Within DFT-HSE06, a (001)-oriented slab of Ni2Co (~12 Å slab cut parallel to {111} of the cubic parent structure, with Cu occupying the outermost Ni sites) is found to have an electronic density of states near the Fermi level (within about 0.2 eV) of 0.256 states/eV per atom, a spin polarisation near the Fermi level of -9.96 % and a largest single-site spin moment (m_max) of 2.164 μ_B. Within DFT-HSE06, moganite (SiO2) in C2/c is found to have a calculated widest band gap in the vicinity of the Fermi level of 7.628 eV and a calculated HOMO-LUMO energy gap ΔEHL of 7.628 eV. When SiO2 (phase not stated) is measured, the band gap is 9.0 eV (indirect). Within PBEsol+DMFT, the (110) surface of Fe2AlSi in P4/mmm (15.7 Å film) is found to have a calculated band-gap energy of 0.00 eV. TaYO4 in Pmn21 was studied in MACE-MPA-0 (machine-learned potential) (remark: without LO-TO splitting), where its highest phonon wavenumber at q = 0 (without LO–TO splitting) equals 778 cm⁻¹. Experimentally, TaYO4 (M fergusonite (monoclinic)) has a highest zone-centre phonon of 825 cm⁻¹ (Raman-active modes only, Raman spectroscopy). L12 AuCu3 in Pm-3m was studied in r2SCAN+SOC, where its electronic density of states near the Fermi level (within about 0.4 eV) equals 0.285 states/eV per atom. A sheet of Hf3ZrS2Se6 in Pm (1 layer) was studied in DFT (LDA), where its hole conductivity effective mass (directional harmonic mean) equals 0.174 m_0. A (001)-oriented surface of FeTeO3F in P21/c (18.5 Å thick film) was studied in HSE12s (remark: not the ground state), where its largest single-site spin moment (m_max) equals 4.279 μ_B. A (110)-oriented surface of Ni3CoSc4 in P4/mmm (8.8 Å thick film) was studied in PET-OMat-S (machine-learned potential), where its surface energy σ equals 1.26 J m⁻². Li3Zn5Ag6 in Amm2 was studied in AM05 (remark: doubtful: it includes the strain energy of another functional's geometry), where its formation energy from the elements equals -0.13 eV/atom. Cesium-site potassium (K_Cs) (site 1 of 3) in Bi2Ag2RbCs3 in Pm (doped with 16.7% potassium) was studied in HISS+SOC, where its calculated widest band gap in the vicinity of the Fermi level equals 1.117 eV and its calculated HOMO-LUMO energy gap ΔEHL equals 1.117 eV. Ti4N in Cmmm was studied in DFT-HSE06, where its electronic density of states near the Fermi level (within about 0.4 eV) equals 0.392 states/eV per atom. Within DFT (LDA), Ni2Se3 in R-3c (remark: doubtful: it includes the strain energy of another functional's geometry) is found to have a formation energy from the elements of -0.31 eV/atom.